Calculated properties

We ran DFT-r2SCAN on an O atom (bonded to 2 In and 2 Zn at 2.01 to 2.20 Å) in amorphous In-Zn oxide (In:Zn = 2:1) (defect-free, quenched sample 5) (remark: such values missed their lab check; a learned potential made the glass) and found that its ¹⁷O quadrupolar coupling constant C_Q is 1.09 MHz and its electric-field-gradient (EFG) asymmetry η is 0.80.

When an O atom (bonded to 1 In and 2 Ga; 2.89 Å from the defect) at interstitial H (charge -1; as H on metal; nearest metals Ga at 1.5 Å, In at 2.2 Å, Ga at 2.7 Å, Ga at 3.1 Å and Ga at 3.2 Å) in indium gallium oxide (amorphous, 1 In per 5 Ga) is calculated with DFT-r2SCAN (remark: such values missed their lab check; a learned potential made the glass; usually not the lowest form at this charge), the ¹⁷O quadrupolar coupling constant C_Q is 5.22 MHz and the electric-field-gradient (EFG) asymmetry η is 0.42.

We ran LAK on r2SCAN geometries on an O atom (bonded to 2 Ga and 1 Zn; 3.31 Å from the defect) at interstitial H (charge -1; as a hydroxyl; nearest metals Ga at 2.5 Å, Zn at 2.7 Å, In at 2.7 Å, Ga at 3.0 Å and In at 3.0 Å) in a-InGaZnO (In:Ga:Zn = 1:4:1) (remark: such values missed their lab check; a learned potential made the glass; it may ionize in a larger cell; metals trap two of the electrons, and in HSE06 such forms are almost never as stable as charge +1; includes a lasting rearrangement of the glass) and found that its ¹⁷O quadrupolar coupling constant C_Q is 3.69 MHz.

When an O atom (bonded to 2 In and 1 Ga; 2.64 Å from the defect) at an O vacancy (charge +2; the missing O was bonded to 2 In and 2 Ga; nearest metals Ga at 2.3 Å, Ga at 2.3 Å, In at 2.4 Å, In at 2.4 Å and In at 3.6 Å) in amorphous In-Ga oxide (In:Ga = 2:1) is calculated with LAK on r2SCAN geometries (remark: such values missed their lab check; a learned potential made the glass), the ¹⁷O quadrupolar coupling constant C_Q is 5.62 MHz.